Compound, Space group, Case, Functional, Remark, Result
α-Al2O3, R-3c, "Os on Al's site, in its lowest form at each charge", DD-r2SCAN, not checked against measurements, "Ω_rel for q = -1 with EF at the valence-band maximum 9.1 Å³; relaxation volume in charge state -1 with the Fermi level at the conduction band minimum 1.0 Å³; slope of defect formation energy vs. (001) biaxial tensile strain, charge state -1, Fermi level at VBM -330 meV/%; slope of defect formation energy vs. tensile strain, uniaxial stress along [100], charge -1, Fermi level at the valence band edge -116 meV/%"
HfO2, Pca21, "La on Hf's site next to interstitial H, in its lowest form at each charge", DFT-r2SCAN, not checked against measurements, "Ω_rel at q = 0 15.1 Å³; dE_f/dε for biaxial strain in the (001) plane, tension positive, q = 0 -295 meV/%; dE_f/dε (uniaxial stress ∥ [100], tensile ε > 0, q = 0) -88 meV/%"